First-principles data

Compound; Symmetry; System; Method; Remark; Result; measured
dinickel silicide (Ni2Si); P-62m, hexagonal; -; OFR2; -; energy of formation -0.53 eV/atom; Ni2Si (orthorhombic, Pnma): formation enthalpy = -34.1 kcal/mol (298 K)
(110)-oriented Sc2TiAs3 surface; I4/mmm, tetragonal; film thickness 5.3 Å; MVS; -; density of states within about 0.2 eV of the Fermi level 0.365 states/eV per atom; -
Gd2SnS5; Pbam, orthorhombic; Hf(Gd), 1 in every 8 substituted; GGA-PBEsol; -; substitution energy 1.57 eV; -
GdBiO4; C2/c, monoclinic; Sb(Bi), 1 in every 4 substituted; HSE; -; substitution energy -2.34 eV; -
Ca2Au6Sb; -; (10-10) thin film, with a thickness of about 11 Å, orientation given in the ordered crystal's own axes; HSE12s; -; computed band gap 0.00 eV; -
(100)-oriented YAgS2 surface; C2, monoclinic; film thickness 16.6 Å; LDA; -; electron affinity 4.75 eV; -
GaAl2PSb2; P3m1; neutral Ga interstitial, 54-atom cell, from the pure elements; r²SCAN; doubtful; defect formation energy 1.71 eV; -
HfTaSe2Te2; Cm, monoclinic; -; rVV10; -; energy of formation -0.72 eV/atom; -